DFT results

Compound & Symmetry & Theory & Volumetric mass density [g/cm³] & Energy above the convex hull of competing phases [meV per atom] & Cohesive energy [eV atom⁻¹] & measured \\
\hline
Li$_{2}$KBO$_{3}$ & Pnma & r²SCAN+rVV10 & 2.32 & 1 & 5.07 & density 2.2 g/cm³ (single crystal, directly measured density) \\